Computed values

| compound | case | functional | remark | result |
|---|---|---|---|---|
| silicon dangling bond with two O back-bonds and one Si back-bond near the SiO₂/Si(110) interface | 1.4 Å into the amorphous SiO2 from interface 1, total charge 0, reaction: Si• + NH3 → Si-NH2 + H | LC-ωPBE + transition-state theory with a kT/h prefactor | one path at one site in one model; the bonds that change differ from those named; the released atom ends up bonded, not free; only one step of a longer route, starting from an intermediate; not checked against measurements | log10 of the reverse-reaction rate per second with zero-point vibrational energy correction, 125 °C 6.6; log10 of the reverse-reaction rate per second with zero-point vibrational energy correction, 400 °C 9.4 |
| hydroxylated wurtzite ZnO(0001), with 5.6 bridging OH per nm² | reaction O-ZnEt* + H2O2 → O-Zn(OEt)* + H2O (oxidant's insertion; following O-H* + ZnEt2 → O-ZnEt* + C2H6; the grafted Zn is bonded to one O and one OH of the surface), 1.08 nm² cell | HSE06-D3(BJ)//r2SCAN+rVV10 | not checked against measurements; a higher saddle may lie on the way; other bonds change too; the polar slab has an unscreened field; the saddle covers only a later part of the step; the saddle covers only part of the step | activation energy of the reverse reaction starting from the adsorbed products 3.44 eV |
| bare Mo(110) | Ru atom (bonded to 6 C, and to 4 Mo of the surface) of intact adsorbed RuCp2, coverage 0.89 per nm² | PBEsol ΔSCF on r2SCAN+rVV10 geometries | its lab check passed, but had no case like this; partly dissociated, with a bond stretched by over 18%; its calibration, in a metal, may not carry over; less sure for a transition metal in a compound | Ru 3d5/2 binding energy (referenced to the Fermi level, calibrated to one measured line) 279.75 eV |
| GaAs (F-43m) with Sb on 6.25% of the As sites (1.4×10²¹ cm⁻³) | periodic array of neutral dopants, at the undoped r2SCAN lattice, no spin-orbit coupling | r²SCAN | not checked against measurements | Ec(L) − E_CBM in the undoped host 0.411 eV; change in L-valley energy upon doping, measured from the conduction band edge -0.044 eV |